Computed values

compound	space group	system	method	calculated direct gap Eg,dir [eV]
Hf3S2SeTe3	R3, rhombohedral	2D slab, 4 layers thick	HSEsol	1.165